First-principles data

| compound | case | functional | remark | O 1s core-level shift (CLS) from the mean O binding energy in the pristine film [eV] |
|---|---|---|---|---|
| InGaZnO$_{4}$ quenched into the amorphous state at 3 K ps⁻¹ | O atom (neighbours Ga at 1.82 Å (which has 4 O), Ga at 1.84 Å (4 O), In at 2.23 Å (6 O); 2.35 Å from the defect) at interstitial H (charge -1; as H on metal; nearest metals Ga at 1.6 Å, Zn at 2.0 Å, Ga at 2.7 Å, Ga at 2.8 Å and Zn at 3.0 Å) | HSE06 ΔSCF on r2SCAN geometries | not checked against measurements; a learned potential made the glass; usually not the lowest form at this charge; without the cell's charged background, about 0.2 eV higher per unit of positive charge | 0.00 |